cubic ordered Mg$_{0.75}$Cd$_{0.25}$Te in No. 215, point defect $\mathrm{La_{Cd}}$, chemically ordered alloy by r2SCAN+rVV10 => net atomic charge of La from Bader analysis, defect charge state +1 1.76 e